- HfNb2Au9 (P-3m1): HSE06 volume 18 Å³ per atom